1. monoclinic CaLa2Y3Te6 (C2/m, monoclinic): r2SCAN+rVV10 computed E_gap 0.0 eV